Ba2Bi2O5 (P21/c)
functional: DD-RSH-CAM with spin-orbit coupling
offset of the lowest direct gap above the band gap calculated with DD-RSH-CAM: 0.10 eV

Cu$_2$RbTaTe$_4$ (Ama2, orthorhombic)
functional: r2SCAN+rVV10
static dielectric constant κ: 9.6

CaAlTaO5 (C2/c)
functional: HSE06
E$_{form}$: -3.16 eV per atom

rock-salt TaC (Fm-3m), (100) surface
functional: r2SCAN
surface energy per unit area: 1.68 J m-2
expt.: TaC (phase not stated): mean surface energy 1.29 J/m² (1373 K)

B2 RuSc
functional: G₀W₀@r2SCAN
G0W0 quasiparticle lifetime of electrons 2 eV above the Fermi level: 9.67 fs
electron IMFP at 2 eV (G0W0): 4.4 nm
electron IMFP at 5 eV (G0W0): 1.1 nm
hot-hole lifetime at 2 eV (G0W0): 3.1 fs
inelastic mean free path (IMFP) of 2 eV holes from G₀W₀: 0.9 nm

BaO$_4$Sn$_3$ (P$\bar{6}$2c, hexagonal)
functional: the Bethe-Salpeter equation (on r2SCAN's bands)
Bethe-Salpeter binding energy E$_b$ of the first singlet exciton: 0.192 eV
splitting between the lowest singlet and the lowest bright exciton: 0.000 meV
energy of the first non-dark singlet exciton relative to the lowest singlet: 0.000 meV
total oscillator strength f$_{tot}$ of the first bright exciton: 0.53 per nm³
oscillator strength of the first bright exciton along its strongest polarization direction: 0.8 per nm³
energy of the lowest singlet exciton relative to the lowest triplet: 102.4 meV

HfIr$_2$Mg (Fm$\bar{3}$m, cubic)
functional: r2SCAN
D$_{calc}$: 15.31 g/cm3
energy relative to the most stable decomposition products: -88 meV atom⁻¹
cohesive energy (E$_{coh}$): 6.51 eV per atom
D(E$_F$): 0.05 per eV per atom

Cd3BeTe4 (P-43m)
functional: r2SCAN
κ$_L$ along a at 300 K (BTE, r2SCAN): 4.71 W/(m K)
b-axis κ$_l$ at T = 300 K obtained by solving the BTE with the r²SCAN functional: 4.71 W/(m K)
lattice thermal conductivity along the c axis at 300 K (BTE, r2SCAN): 4.71 W/(m K)
Λ$_{50}$ at 300 K (phonon BTE, r2SCAN): 77.9 nm
mean κ$_{lat}$ at 300 K with no phonon–isotope scattering (r2SCAN phonon BTE): 4.82 W/(m K)
four-phonon scattering fraction for heat-carrying modes at 300 K from the Boltzmann transport equation with r2SCAN: 20.7 %

Ag$_3$Pd$_4$ (Immm, orthorhombic)
functional: r2SCAN
mean atomic volume: 15.8 Å³ per atom

Bi$_2$Lu$_6$Pt (P$\bar{6}$2m, hexagonal)
functional: r2SCAN
B$_0$: 70 GPa

molybdenum mononitride (P6$_3$/mmc, hexagonal)
functional: r2SCAN
300 K resistivity of 8-nm-wide square nanowires from r2SCAN, corrected for spin-orbit interaction where applicable: 19.4 uOhm cm
τ$_{Drude}$ (300 K, r2SCAN, SOC-corrected where applicable): 5.6 fs
Ziman resistivity ρ$_e$-ph at T = 77 K (r²SCAN plus SOC correction, if any): 2.18 uOhm cm
Drude plasma frequency calculated with r2SCAN: 6.83 eV
temperature coefficient of the phonon-limited resistivity at 300 K (r2SCAN, with any spin-orbit correction): 0.406 % per K
maximum-to-minimum directional resistivity ratio from r2SCAN with any spin-orbit coupling correction: 4.12

Pd$_3$Sc$_2$Si$_2$ (Pbam, orthorhombic)
functional: r2SCAN
B$_0$: 147 GPa

B2CS (I-42d)
functional: r2SCAN+rVV10
B$_0$: 222 GPa

chalcopyrite lithium gallium telluride
functional: DD-r2SCANH with spin-orbit coupling
calculated band gap E$_g$: 2.56 eV
expt.: band gap 2.31 eV (chalcopyrite)

Fe$_6$InN$_2$Zn (R$\bar{3}$m, rhombohedral)
functional: r2SCAN
magnetic moment: 0.03 Bohr magnetons per atom

Cu$_2$Se$_3$Si (P3$_1$, trigonal)
functional: r2SCAN+D4
E$_{form}$: -0.34 eV per atom